| Crystal | System | Method | Isotropic hyperfine parameter a for ¹⁷O [MHz] | ¹⁷O dipolar hyperfine coupling T (A∥ = a_iso + 2T) [MHz] | eQV_zz/h at the ¹⁷O nucleus [MHz] | ηQ | Voronoi spin population of the atom [electrons] | Atomic s spin population ρs (PAW sphere) [electrons] |
|---|---|---|---|---|---|---|---|---|
| zircon-type HfO4Si | copper-on-hafnium substitution, charge -1, spin 1, about C2v symmetry, nucleus: O with 1 Si at 1.63 Å, 1 Cu at 1.99 Å and 1 Hf at 2.26 Å, 1.99 Å from the atom with the most spin, mean of 2 alike | HSE06 | -35.0 | -9.63 | 4.70 | 0.84 | 0.108 | 0.009 |